{"compound": "α-cristobalite SiO2(101) with 4.9 single silanols per nm²", "system": "reaction O-W(NtBu)2(NMe2)* + H2O + H2O → O-W(NtBu)2(OH)* + HNMe2 + H2O (co-reactant's ligand exchange; following O-H* + W(NtBu)2(NMe2)2 → O-W(NtBu)2(NMe2)* + HNMe2; the grafted W is bonded to one O of the surface), 1.63 nm² cell", "method": "r²SCAN+rVV10", "length of the new W-O bond in the product [Å]": 1.90}